compound; system; theory; remark; result
cyclo[CCHCH(O)CHCH] adsorbed on Rh(100); -; rev-vdW-DF2; this method missed its lab check; formation energy taking H₂O(g), CH₄(g) and H₂(g) as reference states 5.16 eV
NH₂ adsorbate on the Ir(211) slab with a pre-existing adlayer of 1.6 Cp rings/nm²; 1.82 nm² cell; rev-vdW-DF2; this method missed its lab check on clean surfaces; formation energy ΔE_f with respect to gaseous NH₃ and H₂ -1.11 eV